{"compound": "Sm2Ge2O7", "space_group": "C2/m", "method": "HSE06, of the electrons alone, at long wavelengths", "birefringence": 0.054, "refractive index": 1.781}
{"compound": "tetragonal DyNbO4", "method": "r2SCAN, of the electrons alone, at long wavelengths", "birefringence": 0.067, "refractive index": 2.110}